Calculated properties

Q: What does DFT (LDA) give for Y₈TeSeS₆ (space group Immm) (remark: doubtful: it includes the strain energy of another functional's geometry)?
A: The mixing energy relative to Y₄SeS₃ and Y₄TeS₃ in the Cmmm structure is 4.063 meV atom⁻¹.